DFT results

tetragonal ZnPt$_{2}$Fe (space group I4/mmm, tetragonal) by r2SCAN meta-GGA => absorption of a small sphere in water (400 to 700 nm) 12 μm²/μm³, absorption of a small sphere in water (700 to 1350 nm) 5.4 μm²/μm³
tetragonal Cu$_{4}$PtLa$_{2}$Ge$_{3}$ (space group P$\bar{4}$m2, tetragonal) by r2SCAN meta-GGA => absorption of a small sphere in water (400 to 700 nm) 20 μm²/μm³, absorption of a small sphere in water (700 to 1350 nm) 5.3 μm²/μm³
Ta3Mn2 (space group P4/mmm) by r2SCAN meta-GGA => absorption of a small sphere in water (400 to 700 nm) 8.2 μm²/μm³, absorption of a small sphere in water (700 to 1350 nm) 3.4 μm²/μm³
orthorhombic Ga$_{2}$Ni$_{2}$Ti (space group Pmmn, orthorhombic) by r2SCAN meta-GGA => absorption of a small sphere in water (400 to 700 nm) 11 μm²/μm³, absorption of a small sphere in water (700 to 1350 nm) 5.2 μm²/μm³
Rh3Pt4 (space group Immm) by r2SCAN meta-GGA => absorption of a small sphere in water (400 to 700 nm) 8.6 μm²/μm³, absorption of a small sphere in water (700 to 1350 nm) 1.7 μm²/μm³
monoclinic InIrSr (space group C2/m, monoclinic) by r2SCAN meta-GGA => absorption of a small sphere in water (400 to 700 nm) 16 μm²/μm³, absorption of a small sphere in water (700 to 1350 nm) 7.5 μm²/μm³
tetragonal In$_{4}$NbTi$_{5}$ (space group P4/mmm, tetragonal) by r2SCAN meta-GGA => absorption of a small sphere in water (400 to 700 nm) 14 μm²/μm³, absorption of a small sphere in water (700 to 1350 nm) 4.3 μm²/μm³
orthorhombic In$_{5}$AuCa$_{6}$ (space group Cmmm, orthorhombic) by r2SCAN meta-GGA => absorption of a small sphere in water (400 to 700 nm) 27 μm²/μm³, absorption of a small sphere in water (700 to 1350 nm) 6.2 μm²/μm³
L21 InCu$_{2}$Sm by r2SCAN meta-GGA => absorption of a small sphere in water (400 to 700 nm) 16 μm²/μm³, absorption of a small sphere in water (700 to 1350 nm) 7.2 μm²/μm³
tetragonal Zn$_{2}$LaSr (space group P4/mmm, tetragonal) by r2SCAN meta-GGA => absorption of a small sphere in water (400 to 700 nm) 26 μm²/μm³, absorption of a small sphere in water (700 to 1350 nm) 6.1 μm²/μm³
orthorhombic GaNiMo (space group Imma, orthorhombic) by r2SCAN meta-GGA => absorption of a small sphere in water (400 to 700 nm) 12 μm²/μm³, absorption of a small sphere in water (700 to 1350 nm) 3.7 μm²/μm³
rhombohedral Ga$_{4}$Cu$_{2}$PdSr (space group R$\bar{3}$m, rhombohedral) by r2SCAN meta-GGA => absorption of a small sphere in water (400 to 700 nm) 21 μm²/μm³, absorption of a small sphere in water (700 to 1350 nm) 4.0 μm²/μm³
tetragonal Rh$_{4}$Mn$_{3}$Sb (space group I4/mmm, tetragonal) by r2SCAN meta-GGA => absorption of a small sphere in water (400 to 700 nm) 15 μm²/μm³, absorption of a small sphere in water (700 to 1350 nm) 5.2 μm²/μm³
Y3Pd12Bi (space group P4/mmm) by r2SCAN meta-GGA => absorption of a small sphere in water (400 to 700 nm) 11 μm²/μm³, absorption of a small sphere in water (700 to 1350 nm) 5.3 μm²/μm³
orthorhombic Pd$_{3}$Sr$_{2}$As$_{3}$ (space group Immm, orthorhombic) by r2SCAN meta-GGA => absorption of a small sphere in water (400 to 700 nm) 19 μm²/μm³, absorption of a small sphere in water (700 to 1350 nm) 9.2 μm²/μm³
tetragonal Co$_{9}$FeV$_{2}$ (space group P4/mmm, tetragonal) by r2SCAN meta-GGA => absorption of a small sphere in water (400 to 700 nm) 9.1 μm²/μm³, absorption of a small sphere in water (700 to 1350 nm) 2.6 μm²/μm³